Calculated properties

GaAl6P4As3 (R3m, no. 160), +0.8% biaxial strain in the (0001) plane / PET-MAD-S 1.6 (machine-learned potential) / strain energy: 1.382 meV/atom / average in-plane stress (σxx + σyy)/2 (tensile > 0): 1.294 GPa
Al5GaSbAs5 (Pmm2, no. 25), +1.5% shear strain between [100] and [010] / PET-OMAD-S (machine-learned potential) / strain energy: 0.415 meV/atom / tangential stress: 0.362 GPa
GaZn2AlNi3 (C2/m, no. 12), -2.4% biaxial strain in the (010) plane, other dimensions held / PET-OMAD-S (machine-learned potential) / strain energy: 16.43 meV/atom / average in-plane stress (σxx + σyy)/2 (tensile > 0): -9.104 GPa
AlB2-type HfB2, +3% uniaxial strain along [1-100] / MACE-MPA-0 (machine-learned potential) / strain energy: 13.62 meV/atom / uniaxial stress (+ tensile, − compressive): 14.45 GPa
SnO (Pmn21, no. 31), +5.4% shear strain between [001] and [010] / MACE-MPA-0+D3(BJ) (machine-learned potential) / strain energy: 1.726 meV/atom / tangential stress: 0.521 GPa
ordered PtGeTe0.5Se0.5 (P21, no. 4), -2% uniaxial strain along [010] / r2SCAN / strain energy: 5.917 meV/atom / uniaxial stress (+ tensile, − compressive): -4.755 GPa
InCsI3 (R-3, no. 148), -1.5% biaxial strain in the (0001) plane / CHGNet 0.3.0 (machine-learned potential) / strain energy: 0.422 meV/atom / average in-plane stress (σxx + σyy)/2 (tensile > 0): -0.090 GPa
In4CdP4S (R3m, no. 160), +2% biaxial strain in the (0001) plane, other dimensions held / PET-OMat-S (machine-learned potential) / strain energy: 8.598 meV/atom / average in-plane stress (σxx + σyy)/2 (tensile > 0): 2.488 GPa
ordered In0.5Ga0.5P0.5As0.5 (Pmm2, no. 25), +0.8% biaxial strain in the (001) plane / PBEsol / strain energy: 0.877 meV/atom / average in-plane stress (σxx + σyy)/2 (tensile > 0): 0.771 GPa
ordered Si0.5Sn0.5 (P63mc, no. 186), +3% biaxial strain in the (0001) plane / WC / strain energy: 20.06 meV/atom / average in-plane stress (σxx + σyy)/2 (tensile > 0): 3.705 GPa
Zn2CuMgSe4 (I-42m, no. 121), +2% uniaxial strain along [100] / PET-OMat-S (machine-learned potential) / strain energy: 0.872 meV/atom / uniaxial stress (+ tensile, − compressive): 0.580 GPa
lonsdaleite Si, +0.75% shear strain between [0001] and [1-100] / modified Tersoff (force field) / strain energy: 0.208 meV/atom / tangential stress: 0.445 GPa
ordered CaS0.8Se0.2 (C2/m, no. 12), +0.75% shear strain between [001] and [010] / PET-OMat-S (machine-learned potential) / strain energy: 0.173 meV/atom / tangential stress: 0.310 GPa
Sr2HfTiO6 (I4/m), +1.5% shear strain between [001] and [110] / PBEsol / strain energy: 0.484 meV/atom / tangential stress: 1.120 GPa
Ni2GeS4 (Fd-3m, no. 227), -3% biaxial strain in the (001) plane / r2SCAN (remark: doubtful) / strain energy: 2.707 meV/atom
Sb2InSn (P4/mmm, no. 123), -3% biaxial strain in the (001) plane / r2SCAN+D3(BJ) (remark: doubtful) / strain energy: 27.76 meV/atom
altaite (PbTe), +3.6% shear strain between [110] and [001] / LDA / strain energy: 2.085 meV/atom / tangential stress: 0.575 GPa
monoclinic benzene (C6H6), -3% biaxial strain in the (001) plane / r2SCAN+D3(BJ) / strain energy: 0.759 meV/atom / average in-plane stress (σxx + σyy)/2 (tensile > 0): -0.455 GPa
W5Nb3 (Im-3m, no. 229), -3.6% biaxial strain in the (001) plane / PET-OMat-S (machine-learned potential) / strain energy: 60.59 meV/atom / average in-plane stress (σxx + σyy)/2 (tensile > 0): -17.03 GPa
WSc6O12 (R-3, no. 148), +2.4% biaxial strain in the (0001) plane, other dimensions held / HSE06 (remark: doubtful: two programs disagree under PBEsol) / strain energy: 15.38 meV/atom
Sn4ZnAlIn4Mg2 (I222, no. 23), -1.5% biaxial strain in the (010) plane / HSE06 (remark: doubtful) / strain energy: 3.603 meV/atom
IrSr6O (P-31m, no. 162), +1.6% uniaxial strain along [0001], other dimensions held / PET-OMAD-S (machine-learned potential) / strain energy: 1.829 meV/atom / uniaxial stress (+ tensile, − compressive): 0.929 GPa
Al2Cu3CoHf2 (P3m1, no. 156), +1.6% uniaxial strain along [11-20], other dimensions held / MACE-MPA-0 (machine-learned potential) / strain energy: 2.770 meV/atom / uniaxial stress (+ tensile, − compressive): 3.635 GPa
ordered Ga1.5Al1.5P2N (P3m1, no. 156), -1.2% biaxial strain in the (11-20) plane / r2SCAN / strain energy: 3.626 meV/atom / average in-plane stress (σxx + σyy)/2 (tensile > 0): -2.913 GPa
Bi3Ba4LiO12 (Im-3m, no. 229), -1% uniaxial strain along [111] / r2SCAN / strain energy: 0.828 meV/atom / uniaxial stress (+ tensile, − compressive): -1.566 GPa
YNiGe2 (Cmcm), +2% biaxial strain in the (010) plane / PET-OMAD-S (machine-learned potential) / strain energy: 4.764 meV/atom / average in-plane stress (σxx + σyy)/2 (tensile > 0): 2.197 GPa
SiBi4Te7 (P-3m1, no. 164), +1.5% biaxial strain in the (0001) plane, other dimensions held / GFN1-xTB (tight binding) / strain energy: 4.931 meV/atom / average in-plane stress (σxx + σyy)/2 (tensile > 0): 1.755 GPa
AlTa5 (Cmmm, no. 65), +1.5% uniaxial strain along [010] / MACE-MPA-0 (machine-learned potential) / strain energy: 1.935 meV/atom / uniaxial stress (+ tensile, − compressive): 2.345 GPa
CuH (P63mc, no. 186), +2.4% biaxial strain in the (0001) plane, other dimensions held / SevenNet-l3i5+D3(BJ) (machine-learned potential) / strain energy: 8.398 meV/atom / average in-plane stress (σxx + σyy)/2 (tensile > 0): 6.822 GPa
TaHf (Pm-3m, no. 221), -2.25% biaxial strain in the (001) plane / HSEsol (remark: doubtful) / strain energy: -7.242 meV/atom
TaVNi6 (Pmm2), +3.6% biaxial strain in the (010) plane / PET-OMat-S (machine-learned potential) / strain energy: 35.16 meV/atom / average in-plane stress (σxx + σyy)/2 (tensile > 0): 12.90 GPa
FeGaCu2O4 (P-6m2, no. 187), +1.5% shear strain between [1-100] and [0001] / PBEsol (remark: doubtful) / strain energy: 0.245 meV/atom / tangential stress: 0.508 GPa